First-principles data

Compound	Space group	System	Functional	Result
diamond cubic elemental silicon	-	Pd on a lattice site, net spin moment: 0 μB for charge +2, 1 μB for charge +1	HISS	mass-weighted displacement ΔQ between the charge states (+2/+1) 2.29 amu^½ Å; largest displacement of an atom between the charge states (+2/+1) 0.14 Å
β-Si3N4	P63/m	interstitial O, net spin 1 μB at charge +1 and 0 μB at charge 0, in a metastable form at charge 0	DD-r2SCAN	mass-weighted displacement ΔQ between the charge states (+1/0) 1.33 amu^½ Å; largest displacement of an atom between the charge states (+1/0) 0.17 Å
wurtzite gallium mononitride	-	native Ga interstitial, net spin moment: 0 μB for charge +3, 1 μB for charge +2	HISS	mass-weighted displacement ΔQ between the charge states (+3/+2) 2.71 amu^½ Å; largest displacement of an atom between the charge states (+3/+2) 0.15 Å
monoclinic HfO2	P21/c	interstitial Rh, net spin 0 μB at charge +3 and 1 μB at charge +2	hybrid DFT (HSE06)	mass-weighted displacement ΔQ between the charge states (+3/+2) 4.15 amu^½ Å; largest displacement of an atom between the charge states (+3/+2) 0.49 Å